r2SCAN+rVV10 run on a 6-atom Zn cluster on α-cristobalite SiO2(101) with 4.9 F per nm², lowest flat-lying form (remark: the flat form isn't level) finished: shortest Zn-Zn distance within the cluster = 2.55 Å, shortest distance to a surface F atom = 3.17 Å, net Bader charge on the cluster = 0.15 e, net Hirshfeld spin moment on the cluster = 0.0 μB, adhesion energy against the free cluster frozen in this shape (positive if bound) = 0.56 eV